At the RPBE on rescaled r2SCAN geometries level, F trapped at a vacancy of Si in NiSi in Pnma (F next to 3 Ni, including the vacancy's formation, F taken from F2 gas, removed Si referred to the pure element) (remark: not checked against measurements) shows a dissolution energy neglecting zero-point vibrations of 0.24 eV and a ΔE_sol (with r2SCAN ZPE correction) of 0.25 eV.
At the RPBE on r2SCAN geometries level, a substitutional Mo impurity at the Ti site in CNTi2 in I41/amd (ordered alloy) (remark: not checked against measurements) shows an E_sol(Mo), μ_Mo = E_bulk(Mo), μ_Ti = E_bulk(Ti) of 2.22 eV.
At the HSE06 on r2SCAN geometries level, an extra Rh atom in amorphous HfO2 (charge +1, Fermi level at mid-gap, mean over cells' lowest sites) (remark: not checked against measurements; a learned potential made the glass; the glass settled further in some cells) shows a solution energy referenced to the isolated Rh atom of -3.23 eV.
According to PBEsol on r2SCAN geometries, cobalt interstitial in amorphous Si3N4 (q = 0, average of the lowest-energy sites of the cells) (remark: not checked against measurements; a learned potential made the glass; the guest binds to a flaw of the glass in some cells; this method may prefer other sites) has a heat of solution relative to bulk Co of 1.69 eV and a solution energy referenced to the isolated Co atom of -4.13 eV.